{"compound": "amorphous Ga2O3", "system": "Ga atom (bonded to 4 O; 3.81 Å from the defect) at an O vacancy (charge +2; the missing O was bonded to 3 Ga; nearest metals Ga at 1.9 Å, Ga at 2.0 Å, Ga at 2.1 Å, Ga at 2.7 Å and Ga at 2.9 Å)", "method": "r2SCAN meta-GGA", "remark": "such values missed their lab check; a learned potential made the glass", "⁷¹Ga quadrupole coupling constant (C_Q) [MHz]": 17.9, "EFG asymmetry parameter η": 0.79}